Simulation summary

DFT-r2SCAN run on polar orthorhombic Hf₀.₅Zr₀.₅O₂ whose cation sites are 6.25% Al and 3.12% Ce, with 1.56% of the O sites vacant to compensate, zero stress, single Zr₁₅Hf₁₄Al₂CeO₆₃ SQS, single domain, axis 1 ∥ long axis, axis 3 ∥ P (fluorite reference) (remark: not checked against measurements) finished: elastic constant C11 = 325 GPa, elastic constant C22 = 383 GPa, elastic constant C33 = 372 GPa, elastic constant C23 = 129 GPa, elastic constant C13 = 100 GPa, elastic constant C12 = 131 GPa
r2SCAN+rVV10 run on Ca and Ge co-doped wurtzite GaN (25% and 25% of cation sites, respectively), stress-free, Ga₂₄Ca₁₂Ge₁₂N₄₈ SQS supercell, one configuration, monodomain (remark: not checked against measurements) finished: elastic constant C11 = 233 GPa, elastic constant C12 = 117 GPa, elastic constant C13 = 103 GPa, elastic constant C33 = 240 GPa, elastic constant C44 = 68 GPa
DFT-PBEsol run on polar orthorhombic (Pca21) Hf0.75Zr0.25O2 with Ga on 6.25% of the cation sites and compensating vacancies on 1.56% of the O sites, stress-free, one quasi-random Hf23Zr7Ga2O63 cell, single domain, axis 1 the long one and 3 along the polarization as counted from fluorite (remark: not checked against measurements) finished: elastic constant C11 = 336 GPa, elastic constant C22 = 376 GPa, elastic constant C33 = 384 GPa, elastic constant C23 = 129 GPa, elastic constant C13 = 106 GPa, elastic constant C12 = 132 GPa
DFT-PBEsol run on polar orthorhombic (Pca21) ZrO2 with Sr on 3.12% of the cation sites and compensating vacancies on 1.56% of the O sites, stress-free, one quasi-random Zr31SrO63 cell, single domain, axis 1 the long one and 3 along the polarization as counted from fluorite (remark: not checked against measurements) finished: elastic constant C11 = 348 GPa, elastic constant C22 = 352 GPa, elastic constant C33 = 349 GPa, elastic constant C23 = 119 GPa, elastic constant C13 = 110 GPa, elastic constant C12 = 139 GPa
r2SCAN+rVV10 run on Ga and Y co-doped wurtzite AlN (4.17% and 4.17% of cation sites, respectively), stress-free, Al₄₄Ga₂Y₂N₄₈ SQS supercell, one configuration, monodomain (remark: not checked against measurements) finished: elastic constant C11 = 377 GPa, elastic constant C12 = 141 GPa, elastic constant C13 = 112 GPa, elastic constant C33 = 358 GPa, elastic constant C44 = 112 GPa
DFT-HSE06 run on defective WZ Zn₀.₆₇Mg₀.₃₃O with an uncompensated vacancy fraction of 2.08% on the O sublattice, stress-free, Zn₃₂Mg₁₆O₄₇ SQS supercell, one configuration, monodomain (remark: not checked against measurements) finished: elastic constant C11 = 201 GPa, elastic constant C12 = 107 GPa, elastic constant C13 = 94 GPa, elastic constant C33 = 190 GPa, elastic constant C44 = 47 GPa
DFT-r2SCAN run on wurtzite ZnO, stress-free, single domain finished: elastic constant C11 = 210 GPa, elastic constant C12 = 129 GPa, elastic constant C13 = 113 GPa, elastic constant C33 = 221 GPa, elastic constant C44 = 38 GPa
r2SCAN+rVV10 run on hexagonal wurtzite AlN having Ca on 18.8% of its cation sites and compensating vacancies on 6.25% of its N sites, stress-free, Al₃₉Ca₉N₄₅ SQS supercell, one configuration, monodomain (remark: not checked against measurements) finished: elastic constant C11 = 268 GPa, elastic constant C12 = 122 GPa, elastic constant C13 = 97 GPa, elastic constant C33 = 222 GPa, elastic constant C44 = 87 GPa
r2SCAN+rVV10 run on wz-Al₀.₆₇Sc₀.₃₃N with Si and compensating vacancies on 6.25% and 2.08% of the cation lattice sites, respectively, stress-free, Al₂₈Sc₁₆Si₃N₄₈ SQS supercell, one configuration, monodomain (remark: not checked against measurements) finished: elastic constant C11 = 304 GPa, elastic constant C12 = 144 GPa, elastic constant C13 = 125 GPa, elastic constant C33 = 204 GPa, elastic constant C44 = 93 GPa
DFT (LDA) run on polar orthorhombic (Pca21) ZrO2 with La on 3.12% of the cation sites and Nb on 3.12% of the cation sites, stress-free, one quasi-random Zr30LaNbO64 cell, single domain, axis 1 the long one and 3 along the polarization as counted from fluorite (remark: not checked against measurements) finished: elastic constant C11 = 383 GPa, elastic constant C22 = 386 GPa, elastic constant C33 = 358 GPa, elastic constant C23 = 133 GPa, elastic constant C13 = 123 GPa, elastic constant C12 = 161 GPa
DFT (LDA) run on GaN (wurtzite), In content 50% of cation sites, stress-free, Ga₂₄In₂₄N₄₈ SQS supercell, one configuration, monodomain (remark: not checked against measurements) finished: elastic constant C11 = 282 GPa, elastic constant C12 = 126 GPa, elastic constant C13 = 101 GPa, elastic constant C33 = 304 GPa, elastic constant C44 = 68 GPa
DFT-r2SCAN run on germanium-doped ZrO₂ in the polar Pca2_1 phase, Ge on 6.25% of cation sites, film orientation (001), biaxial strain -3%, alloy model: one Zr₃₀Ge₂O₆₄ SQS, domain state: single, tensor axes: 1 = long axis, 3 = P direction from the fluorite reference (remark: not checked against measurements) finished: elastic constant C11 = 418 GPa, elastic constant C22 = 384 GPa, elastic constant C33 = 422 GPa, elastic constant C23 = 157 GPa, elastic constant C13 = 128 GPa, elastic constant C12 = 190 GPa
DFT-PBEsol run on polar orthorhombic (Pca21) Hf0.5Zr0.5O2, (101) film at -1% biaxial strain, one quasi-random Hf16Zr16O64 cell, single domain, axis 1 the long one and 3 along the polarization as counted from fluorite (remark: not checked against measurements) finished: elastic constant C11 = 402 GPa, elastic constant C22 = 385 GPa, elastic constant C33 = 378 GPa, elastic constant C23 = 132 GPa, elastic constant C13 = 125 GPa, elastic constant C12 = 166 GPa
r2SCAN+rVV10 run on GaN (wurtzite), La content 33.3% of cation sites, film orientation (0001), -3% biaxial strain, single quasi-random Ga₃₂La₁₆N₄₈ supercell, mono-domain (remark: not checked against measurements) finished: elastic constant C11 = 199 GPa, elastic constant C12 = 116 GPa, elastic constant C13 = 98 GPa, elastic constant C33 = 191 GPa, elastic constant C44 = 29 GPa
DFT (LDA) run on wz-GaN with Zr and compensating vacancies on 12.5% and 4.17% of the cation lattice sites, respectively, stress-free, Ga₄₀Zr₆N₄₈ SQS supercell, one configuration, monodomain (remark: not checked against measurements) finished: elastic constant C11 = 301 GPa, elastic constant C12 = 134 GPa, elastic constant C13 = 105 GPa, elastic constant C33 = 275 GPa, elastic constant C44 = 80 GPa
DFT-HSE06 run on wurtzite GaN with Zn on 18.8% of the cation sites and compensating vacancies on 6.25% of the N sites, stress-free, one quasi-random Ga39Zn9N45 cell, single domain (remark: not checked against measurements) finished: elastic constant C11 = 294 GPa, elastic constant C12 = 114 GPa, elastic constant C13 = 90 GPa, elastic constant C33 = 314 GPa, elastic constant C44 = 77 GPa
DFT (LDA) run on wurtzite AlN with Ca on 8.33% of the cation sites and Ti on 8.33% of the cation sites, stress-free, one quasi-random Al40Ca4Ti4N48 cell, single domain (remark: not checked against measurements) finished: elastic constant C11 = 331 GPa, elastic constant C12 = 145 GPa, elastic constant C13 = 124 GPa, elastic constant C33 = 283 GPa, elastic constant C44 = 98 GPa
r2SCAN+rVV10 run on polar orthorhombic (Pca21) HfO2 with Y on 6.25% of the cation sites and Nb on 6.25% of the cation sites, stress-free, one quasi-random Hf28Y2Nb2O64 cell, single domain, axis 1 the long one and 3 along the polarization as counted from fluorite (remark: not checked against measurements) finished: elastic constant C11 = 391 GPa, elastic constant C22 = 406 GPa, elastic constant C33 = 393 GPa, elastic constant C23 = 131 GPa, elastic constant C13 = 115 GPa, elastic constant C12 = 151 GPa
DFT (LDA) run on polar orthorhombic (Pca21) Hf0.5Zr0.5O2 with Bi on 18.8% of the cation sites and compensating vacancies on 4.69% of the O sites, stress-free, one quasi-random Hf13Zr13Bi6O61 cell, single domain, axis 1 the long one and 3 along the polarization as counted from fluorite (remark: not checked against measurements; the polar phase is strongly distorted) finished: elastic constant C11 = 337 GPa, elastic constant C22 = 318 GPa, elastic constant C33 = 330 GPa, elastic constant C23 = 128 GPa, elastic constant C13 = 117 GPa, elastic constant C12 = 144 GPa
DFT (LDA) run on wurtzite Al0.75Sc0.25N with Y on 8.33% of the cation sites, (0001) film at -3% biaxial strain, one quasi-random Al32Sc12Y4N48 cell, single domain (remark: not checked against measurements) finished: elastic constant C11 = 308 GPa, elastic constant C12 = 177 GPa, elastic constant C13 = 138 GPa, elastic constant C33 = 268 GPa, elastic constant C44 = 70 GPa
r2SCAN+rVV10 run on yttrium-doped Hf₀.₅Zr₀.₅O₂ in the polar Pca2_1 phase, Y on 6.25% of cation sites with compensating V_O on 1.56% of O sites, film orientation (001), biaxial strain -1%, alloy model: one Hf₁₅Zr₁₅Y₂O₆₃ SQS, domain state: single, tensor axes: 1 = long axis, 3 = P direction from the fluorite reference (remark: not checked against measurements) finished: elastic constant C11 = 409 GPa, elastic constant C22 = 391 GPa, elastic constant C33 = 397 GPa, elastic constant C23 = 137 GPa, elastic constant C13 = 130 GPa, elastic constant C12 = 175 GPa
r2SCAN+rVV10 run on wz-Zn₀.₆₇Mg₀.₃₃O with Y and compensating vacancies on 4.17% and 2.08% of the cation lattice sites, respectively, stress-free, Zn₂₉Mg₁₆Y₂O₄₈ SQS supercell, one configuration, monodomain (remark: not checked against measurements) finished: elastic constant C11 = 193 GPa, elastic constant C12 = 119 GPa, elastic constant C13 = 102 GPa, elastic constant C33 = 163 GPa, elastic constant C44 = 43 GPa
DFT-PBEsol run on polar orthorhombic (Pca21) ZrO2 with In on 6.25% of the cation sites and Nb on 6.25% of the cation sites, stress-free, one quasi-random Zr28In2Nb2O64 cell, single domain, axis 1 the long one and 3 along the polarization as counted from fluorite (remark: not checked against measurements) finished: elastic constant C11 = 339 GPa, elastic constant C22 = 365 GPa, elastic constant C33 = 354 GPa, elastic constant C23 = 124 GPa, elastic constant C13 = 102 GPa, elastic constant C12 = 136 GPa
r2SCAN+rVV10 run on w-Al₀.₇₅Sc₀.₂₅N with mutually compensating cation and nitrogen vacancies (4.17% and 4.17% of the respective sublattices), stress-free, Al₃₄Sc₁₂N₄₆ SQS supercell, one configuration, monodomain finished: elastic constant C11 = 289 GPa, elastic constant C12 = 143 GPa, elastic constant C13 = 110 GPa, elastic constant C33 = 175 GPa, elastic constant C44 = 98 GPa
DFT (LDA) run on Ca and Zr co-doped wurtzite GaN (4.17% and 4.17% of cation sites, respectively), stress-free, Ga₄₄Ca₂Zr₂N₄₈ SQS supercell, one configuration, monodomain (remark: not checked against measurements) finished: elastic constant C11 = 329 GPa, elastic constant C12 = 139 GPa, elastic constant C13 = 110 GPa, elastic constant C33 = 343 GPa, elastic constant C44 = 86 GPa
DFT (LDA) run on Ga₀.₇₅Sc₀.₂₅N (wurtzite), Y content 12.5% of cation sites, stress-free, Ga₃₀Sc₁₂Y₆N₄₈ SQS supercell, one configuration, monodomain (remark: not checked against measurements) finished: elastic constant C11 = 260 GPa, elastic constant C12 = 148 GPa, elastic constant C13 = 126 GPa, elastic constant C33 = 195 GPa, elastic constant C44 = 74 GPa
r2SCAN+rVV10 run on calcium-doped Hf₀.₅Zr₀.₅O₂ in the polar Pca2_1 phase, Ca on 3.12% of cation sites with compensating V_O on 1.56% of O sites, film orientation (111), biaxial strain -1%, alloy model: one Zr₁₆Hf₁₅CaO₆₃ SQS, domain state: single, tensor axes: 1 = long axis, 3 = P direction from the fluorite reference (remark: not checked against measurements) finished: elastic constant C11 = 402 GPa, elastic constant C22 = 395 GPa, elastic constant C33 = 387 GPa, elastic constant C23 = 133 GPa, elastic constant C13 = 129 GPa, elastic constant C12 = 163 GPa
DFT-PBEsol run on calcium-doped HfO₂ in the polar Pca2_1 phase, Ca on 3.12% of cation sites with compensating V_O on 1.56% of O sites, film orientation (111), biaxial strain -2%, alloy model: one Hf₃₁CaO₆₃ SQS, domain state: single, tensor axes: 1 = long axis, 3 = P direction from the fluorite reference (remark: not checked against measurements) finished: elastic constant C11 = 418 GPa, elastic constant C22 = 396 GPa, elastic constant C33 = 385 GPa, elastic constant C23 = 137 GPa, elastic constant C13 = 139 GPa, elastic constant C12 = 174 GPa
DFT (LDA) run on Li and B co-doped wurtzite ZnO (25% and 25% of cation sites, respectively), stress-free, Zn₂₄Li₁₂B₁₂O₄₈ SQS supercell, one configuration, monodomain (remark: not checked against measurements) finished: elastic constant C11 = 163 GPa, elastic constant C12 = 81 GPa, elastic constant C13 = 60 GPa, elastic constant C33 = 117 GPa, elastic constant C44 = 42 GPa
r2SCAN+rVV10 run on Li and Ta co-doped wurtzite AlN (8.33% and 8.33% of cation sites, respectively), stress-free, Al₄₀Li₄Ta₄N₄₈ SQS supercell, one configuration, monodomain (remark: not checked against measurements) finished: elastic constant C11 = 341 GPa, elastic constant C12 = 137 GPa, elastic constant C13 = 110 GPa, elastic constant C33 = 244 GPa, elastic constant C44 = 106 GPa
r2SCAN+rVV10 run on scandium-doped Hf₀.₅Zr₀.₅O₂ in the polar Pca2_1 phase, Sc on 6.25% of cation sites with compensating V_O on 1.56% of O sites, film orientation (001), biaxial strain +2%, alloy model: one Hf₁₅Zr₁₅Sc₂O₆₃ SQS, domain state: single, tensor axes: 1 = long axis, 3 = P direction from the fluorite reference (remark: not checked against measurements) finished: elastic constant C11 = 268 GPa, elastic constant C22 = 365 GPa, elastic constant C33 = 356 GPa, elastic constant C23 = 110 GPa, elastic constant C13 = 77 GPa, elastic constant C12 = 83 GPa
DFT-PBEsol run on neodymium-doped HfO₂ in the polar Pca2_1 phase, Nd on 6.25% of cation sites with compensating V_O on 1.56% of O sites, film orientation (111), biaxial strain +2%, alloy model: one Hf₃₀Nd₂O₆₃ SQS, domain state: single, tensor axes: 1 = long axis, 3 = P direction from the fluorite reference (remark: not checked against measurements) finished: elastic constant C11 = 273 GPa, elastic constant C22 = 348 GPa, elastic constant C33 = 347 GPa, elastic constant C23 = 105 GPa, elastic constant C13 = 74 GPa, elastic constant C12 = 97 GPa